First-principles data

Al3O3N glass, reaction Al-O + HCl → Al-Cl + H-O of one molecule with one Al-O bond, at one 1.76 Å bond picked as typical, with the attacked Al bonded to 2 O and 2 N, and the leaving O to 3 Al at angles of 93° and 137° to the bond, before the molecule comes | r2SCAN+rVV10 (remark: a learned potential made the glass) | partial charge of the attacked aluminum from Bader analysis 2.43 e | QTAIM charge of the leaving O atom -1.68 e
amorphous Al2SiO5, reaction Al-O + H2 → Al-H + H-O of one molecule with one Al-O bond, at one 1.7 Å bond picked for a low transition state and for a low product, with the attacked Al bonded to 4 O, and the leaving O to 2 Al at an angle of 126° to the bond, with the molecule beside it, before it reacts | r2SCAN+rVV10 (remark: a learned potential made the glass) | partial charge of the attacked aluminum from Bader analysis 2.48 e | QTAIM charge of the leaving O atom -1.61 e | q_Bader(attacking H of the molecule) -0.01 e | Bader charge on the transferred H atom 0.00 e
AlN glass, reaction Al-N + CH3OH → Al-OCH3 + H-N of one molecule with one Al-N bond, before the molecule arrives at one representative 1.87 Å Al–N bond, attacked Al coordinated by 4 N, leaving N by 3 Al at 110° and 114° to that bond | r2SCAN+rVV10 (remark: a learned potential made the glass) | partial charge of the attacked aluminum from Bader analysis 2.41 e | QTAIM charge of the leaving N atom -2.34 e
HfAl2O5 glass, reaction Al-O + H2 → Al-H + H-O of one molecule with one Al-O bond, at the saddle point of the reaction at a single typical 1.82 Å bond, target Al 5-fold coordinated by O, leaving O 3-fold by Al at 98° and 132° to the bond | r2SCAN+rVV10 (remark: a learned potential made the glass; other bonds change too; the attacked bond doesn't fully break) | partial charge of the attacked aluminum from Bader analysis 2.48 e | QTAIM charge of the leaving O atom -1.52 e | q_Bader(attacking H of the molecule) -0.61 e | Bader charge on the transferred H atom 0.47 e